Compound & System & Theory & Remark & Result \\
\hline
iPrOH adsorbed on bare Ru(0001) & molecularly adsorbed at 0.99 per nm² & r2SCAN+rVV10 & - & net Bader charge on the adsorbate 0.02 e; work function change on adsorption -1.03 eV \\
amorphous 1:3:2 indium-gallium-zinc oxide & O atom (bonded to 2 Ga and 2 Zn at 1.85 to 2.42 Å), melt-quench model no. 3, without defects & r2SCAN with semicore states & such values missed their lab check; a learned potential made the glass & quadrupole coupling C_Q of ¹⁷O 4.56 MHz \\
gaseous BMe2(NH3)⁻ & singlet, in loosely held pieces, anion of: amminedimethylboron & ωB97X-D3(BJ) & the ion is at best metastable & zero-point energy 2.932 eV \\
magnesium substituted for hafnium in a stack of orthorhombic Hf0.5Zr0.5O2 sandwiched between TiN(111) electrodes with 5.6 extra oxygen atoms per square nanometer & 3.0 Å from the electrode's outermost atomic layer at interface 1, bonded to 7 O, 6.3×10¹³ cm⁻² & r2SCAN meta-GGA & one site in one model & number of Bader electrons that the electrode gains from the defect -0.79; length of the Mg atom's shortest bond, to O 2.01 Å; Bader charge of the Mg atom 1.77 e \\
gas-phase reaction Al(MeCp)Cl2 → Al(MeCp)Cl + Cl & - & PBE0-D3(BJ) & not checked against measurements & reaction enthalpy at 298 K 463.6 kJ/mol; reaction entropy at 298 K and 1 bar 138 J/(mol K) \\
clean Cu(111) & band of the up-and-down vibration of H bonded to three Cu (one mode per cell) at the reacting site after the step EtSH → SEt* + H* (EtSH dissociates at a bond to H), simulation cell of 0.9 nm² & rev-vdW-DF2 & not checked against measurements; the product may have lower forms & infrared intensity (per cell, field normal to the surface) 0.5 km/mol \\
anatase TiO2:Dy,H (1 Dy replacing Ti, 1 interstitial H, 8-formula-unit cell) & stress-free P1 structure, lowest-energy arrangement identified, parent anatase axes, a ≤ b & r2SCAN+rVV10 & not checked against measurements; includes local shifts around the defects & mean polar displacement of Ti along a 0.013 Å; mean polar displacement of Ti along b 0.041 Å; mean polar displacement of Ti along c 0.040 Å \\
single K atom on freestanding 1H-WS2 monolayer with one S vacancy in the top S layer & - & HSE06+rVV10 on r2SCAN+rVV10 geometries & not checked against measurements & barrier to pass through the sheet from where it lands (from above) 11.08 eV; barrier to pass through the sheet from where it lands (from below) 10.68 eV \\